Formula; Space group; System; Functional; Remark; Result
MgF2(110); -; ligand transfer F* + AlCl(CH3)2 → CH3* + AlFCl(CH3), which hands CH3 to a top Mg atom (originally bonded to 5 F), 1.58 nm² cell; r2SCAN+rVV10; the saddle may be that of another motion; "Bader atomic charge of the reacting magnesium atom in the transition-state structure 1.75 e; Bader atomic charge of the reacting fluorine atom in the transition-state structure -0.92 e; Bader atomic charge of the reacting aluminum atom in the transition-state structure 2.49 e; Bader atomic charge of the reacting carbon atom in the transition-state structure -0.56 e"
scission by HF(aq) with H3PO4(aq) of the Si–N bond in the Si(NHSiH3)2(NH2)-NHSiH3 cluster model of SiN_x; -; 3 further explicit waters, etchant at 1 mol/L, its parts already together, associative path; ωB97M-V/SMD//B3LYP-D4; this method missed its lab check; electronic energy of the product complex relative to the isolated reactants -175.0 kJ/mol
wurtzite AlN; P63mc; substitutional antimony impurity at the nitrogen site, charge +3, spin 3/2, about C3v symmetry, nucleus: N with 4 Al at 1.83 to 1.92 Å, 3.17 Å from the atom with the most spin, mean of 6 alike; HSE06; the ground state is unsure; "a_iso(¹⁴N) 3.37 MHz; dipolar hyperfine coupling T of ¹⁴N (A∥ = A_iso + 2T) 1.54 MHz; N↑ − N↓ in the atom's Voronoi cell 0.084 electrons; l = 0 projected spin population in the atom's PAW sphere 0.005 electrons; Np↑ − Np↓ in the atom's PAW sphere 0.058 electrons"
excess Y atom in non-crystalline MoN; -; relaxed from the largest voids, mean over sites; PBEsol on r2SCAN geometries; "the same calculation in r2SCAN missed its lab check; a learned potential made the glass; other atoms move most in some hops; the glass settled further at some sites; single hops understate the barrier to diffusion"; "lowest hopping barrier (single jump) 1.92 eV; solution energy at the saddle point of the lowest-barrier hop, relative to bulk Y -0.84 eV"